First-principles data

r2SCAN run on cubic BN (F-43m) with Be at 3.12% of the B positions and a dopant density of 2.7 × 10²¹ /cm³, periodic doping, neutral charge state, lattice vectors held at pristine r2SCAN values, -43m symmetry at the dopant (remark: not checked against measurements) finished: average Be nearest-neighbor distance = 1.648 angstrom, distance of Be from the ideal lattice position = 0.00 angstrom, avg. NN bond length of the replaced host atom (undoped) = 1.563 angstrom